Calculated properties

PBE run on In2CN (space group R-3m, rhombohedral), with the lattice vectors of Sc2CN finished: average nearest-neighbor distance = 2.295 angstrom, mean bond length between the In site and its 6 nearest neighbours = 2.300 angstrom
r2SCAN run on Re2S3Se, ultrathin sheet finished: average nearest-neighbor distance = 2.407 angstrom, geometric thickness (center to center of the outermost atoms) = 3.331 angstrom, unit-cell parameter a = 3.065 angstrom, b-axis lattice constant = 5.823 angstrom, mean bond length between the Re site and its 6 nearest neighbours = 2.438 angstrom
PBE run on BeZnSe2 (space group P3m1, trigonal), +4.5% [0001]/[11-20] shear strain finished: average nearest-neighbor distance = 2.303 angstrom, shortest bond length from Se to its first coordination sphere = 2.240 angstrom, longest center-to-vertex distance in the Se coordination polyhedron = 2.468 angstrom
PBEsol run on Ga5As2Sb3 (space group R3m, rhombohedral), (0001) biaxial strain, ε_∥ = +2%, ε_⊥ = 0 finished: average nearest-neighbor distance = 2.567 angstrom, shortest bond length from Sb to its first coordination sphere = 2.639 angstrom, longest center-to-vertex distance in the Sb coordination polyhedron = 2.675 angstrom
PBE run on HfTi3Si3Ge (space group Pm, monoclinic), +2% uniaxial deformation along [001], cell otherwise fixed finished: average nearest-neighbor distance = 2.547 angstrom, shortest bond length from Si to its first coordination sphere = 2.425 angstrom, longest center-to-vertex distance in the Si coordination polyhedron = 2.887 angstrom
PBE run on LaYAl2O6 (space group P-3m1, trigonal), with the lattice vectors of LaScAl2O6 finished: average nearest-neighbor distance = 1.934 angstrom, mean bond length between the Y site and its 6 nearest neighbours = 2.244 angstrom
PBEsol run on TaZrSi2 (space group R-3m, rhombohedral), (0001) biaxial strain, ε_∥ = +2%, ε_⊥ = 0 finished: average nearest-neighbor distance = 2.618 angstrom, shortest bond length from Zr to its first coordination sphere = 2.695 angstrom, longest center-to-vertex distance in the Zr coordination polyhedron = 2.695 angstrom
PBE run on SnPtS4, ultrathin sheet, under an in-plane biaxial strain of +1% finished: average nearest-neighbor distance = 2.447 angstrom, geometric thickness (center to center of the outermost atoms) = 2.779 angstrom, shortest bond length from S to its first coordination sphere = 2.413 angstrom, longest center-to-vertex distance in the S coordination polyhedron = 2.598 angstrom
LDA run on ZnIn2S4 (zinc indium sulfide), ultrathin sheet, uniaxial strain ε_xx = -3%, x ∥ shortest lattice vector finished: average nearest-neighbor distance = 2.382 angstrom, geometric thickness (center to center of the outermost atoms) = 9.349 angstrom, shortest bond length from In to its first coordination sphere = 2.383 angstrom, longest center-to-vertex distance in the In coordination polyhedron = 2.754 angstrom, in-plane strain perpendicular to the loading direction = 1.438 %
r2SCAN run on Ti2MoPtSi4 (space group Pm, monoclinic), (001) biaxial strain, ε_∥ = +3%, ε_⊥ = 0 finished: average nearest-neighbor distance = 2.488 angstrom, shortest bond length from Mo to its first coordination sphere = 2.561 angstrom, longest center-to-vertex distance in the Mo coordination polyhedron = 2.830 angstrom
PBE run on In3GaTe2Se2 (space group F222, orthorhombic), (010) biaxial strain, ε_∥ = +1.5%, ε_⊥ = 0 finished: average nearest-neighbor distance = 2.926 angstrom, shortest bond length from In to its first coordination sphere = 2.658 angstrom, longest center-to-vertex distance in the In coordination polyhedron = 3.602 angstrom
PBE run on SbVS4, ultrathin sheet finished: average nearest-neighbor distance = 2.419 angstrom, geometric thickness (center to center of the outermost atoms) = 2.855 angstrom, unit-cell parameter a = 3.505 angstrom, b-axis lattice constant = 6.345 angstrom, mean bond length between the S site and its 3 nearest neighbours = 2.500 angstrom
r2SCAN run on InGaTeSe (space group P2/m, monoclinic), +1.6% uniaxial deformation along [001], cell otherwise fixed finished: average nearest-neighbor distance = 2.883 angstrom, shortest bond length from Se to its first coordination sphere = 2.827 angstrom, longest center-to-vertex distance in the Se coordination polyhedron = 3.259 angstrom
PBEsol run on Cs2InAlCl6 (space group Fm-3m), on the lattice of Cs2InAlBr6 finished: average nearest-neighbor distance = 2.770 angstrom, average first-shell bond length around the Cl site = 2.370 angstrom
LDA run on ScGaN2 (space group R-3m, rhombohedral), with the lattice vectors of ScAlN2 finished: average nearest-neighbor distance = 2.106 angstrom, mean bond length between the Ga site and its 6 nearest neighbours = 2.091 angstrom
PBEsol run on SnSi3O8 (space group P2/m, monoclinic), (001) biaxial strain, ε_∥ = +1.6%, ε_⊥ = 0 finished: average nearest-neighbor distance = 1.829 angstrom, shortest bond length from Si to its first coordination sphere = 1.804 angstrom, longest center-to-vertex distance in the Si coordination polyhedron = 1.855 angstrom
PBE run on Y2Sc3N5 (space group C2/m, monoclinic), +3.6% [001]/[010] shear strain finished: average nearest-neighbor distance = 2.253 angstrom, shortest bond length from Y to its first coordination sphere = 2.314 angstrom, longest center-to-vertex distance in the Y coordination polyhedron = 2.450 angstrom
PBEsol run on Sc3AlN4 (space group R-3m, rhombohedral), (10-10) biaxial strain, ε_∥ = +1.5%, ε_⊥ = 0 finished: average nearest-neighbor distance = 2.183 angstrom, shortest bond length from Al to its first coordination sphere = 2.113 angstrom, longest center-to-vertex distance in the Al coordination polyhedron = 2.146 angstrom
r2SCAN run on Hf2ZrRuN4 (space group Pmmm, orthorhombic), (001) biaxial strain, ε_∥ = +1.6%, ε_⊥ = 0 finished: average nearest-neighbor distance = 2.235 angstrom, shortest bond length from Zr to its first coordination sphere = 2.264 angstrom, longest center-to-vertex distance in the Zr coordination polyhedron = 2.304 angstrom
PBEsol run on LiAu6Cd (space group P4/mmm, tetragonal), +4.5% [110]/[001] shear strain finished: average nearest-neighbor distance = 2.797 angstrom, shortest bond length from Li to its first coordination sphere = 2.772 angstrom, longest center-to-vertex distance in the Li coordination polyhedron = 2.870 angstrom
PBEsol run on Sr3SO6, sheet finished: average nearest-neighbor distance = 1.883 angstrom, geometric thickness (center to center of the outermost atoms) = 6.096 angstrom, unit-cell parameter a = 6.111 angstrom, b-axis lattice constant = 7.234 angstrom, average first-shell bond length around the Sr site = 2.466 angstrom
PBE run on CsLiCrO4 (cesium lithium chromate) (space group F-43m, cubic), (111) biaxial strain, ε_∥ = +3%, ε_⊥ = 0 finished: average nearest-neighbor distance = 1.957 angstrom, shortest bond length from O to its first coordination sphere = 1.653 angstrom, longest center-to-vertex distance in the O coordination polyhedron = 1.661 angstrom
PBEsol run on tetragonal lead titanate, (110) biaxial strain, ε_∥ = +3%, ε_⊥ = 0 finished: average nearest-neighbor distance = 2.001 angstrom, shortest bond length from Pb to its first coordination sphere = 2.494 angstrom, longest center-to-vertex distance in the Pb coordination polyhedron = 2.895 angstrom
PBE run on HfZr2NbO8 (space group Amm2, orthorhombic), with the lattice vectors of HfZr2GeO8 finished: average nearest-neighbor distance = 2.030 angstrom, mean bond length between the Nb site and its 4 nearest neighbours = 2.011 angstrom
PBEsol run on LiAsCr4O8 (space group I-4m2, tetragonal), (001) biaxial strain, ε_∥ = +1%, ε_⊥ = 0 finished: average nearest-neighbor distance = 1.986 angstrom, shortest bond length from Li to its first coordination sphere = 2.010 angstrom, longest center-to-vertex distance in the Li coordination polyhedron = 2.010 angstrom
PBE run on α-quartz beryllium fluoride, +1.5% [11-20]/[0001] shear strain finished: average nearest-neighbor distance = 1.563 angstrom, shortest bond length from F to its first coordination sphere = 1.561 angstrom, longest center-to-vertex distance in the F coordination polyhedron = 1.568 angstrom
r2SCAN run on Y2GeSiO7 (space group Cm, monoclinic), +3% uniaxial deformation along [001], cell otherwise fixed finished: average nearest-neighbor distance = 1.791 angstrom, shortest bond length from Ge to its first coordination sphere = 1.747 angstrom, longest center-to-vertex distance in the Ge coordination polyhedron = 1.760 angstrom
PBEsol run on SnSi3 (space group R3m, rhombohedral), (0001) biaxial strain, ε_∥ = +4.5%, ε_⊥ = 0 finished: average nearest-neighbor distance = 2.469 angstrom, shortest bond length from Si to its first coordination sphere = 2.371 angstrom, longest center-to-vertex distance in the Si coordination polyhedron = 2.638 angstrom
PBE run on CdHg4Se5 (space group I-4m2), on the lattice of CdHg4S5 finished: average nearest-neighbor distance = 2.590 angstrom, mean bond length between the Se site and its 4 nearest neighbours = 2.592 angstrom
PBE run on AuNiBi2 (space group P-3m1, trigonal), with the lattice vectors of PdNiBi2 finished: average nearest-neighbor distance = 2.731 angstrom, mean bond length between the Au site and its 8 nearest neighbours = 2.881 angstrom
PBEsol run on MoC (molybdenum monocarbide) (space group P6_3/mmc, hexagonal), with the lattice vectors of MoN finished: average nearest-neighbor distance = 2.157 angstrom, mean bond length between the C site and its 6 nearest neighbours = 2.157 angstrom
PBE run on Cu2SnP2Cl2 (space group Fmm2), on the lattice of Cu2GeP2Cl2 finished: average nearest-neighbor distance = 2.315 angstrom, mean bond length between the Sn site and its 4 nearest neighbours = 2.697 angstrom